Calculated properties

LaAlTiO5 (lanthanum aluminum titanium oxide) (C2/c), +3% equibiaxial strain in (001), other strain components zero / r2SCAN meta-GGA / strain energy per atom 20.65 meV per atom / half-trace of the in-plane stress tensor (compression negative) 8.618 GPa
NaAlAs (sodium aluminum arsenide) (C2/m), lattice fixed to that of NaInAs / DFT (PBEsol) / calculated electronic band gap 0.0 eV
Ge1 Li2 Te3 (Imm2) / HSE06 hybrid DFT / calculated electronic band gap 0.6 eV
KNaSr2Cl6 (R3), +0.75% uniaxial strain along [11-20] / r2SCAN meta-GGA / CBM effective mass 0.45 m₀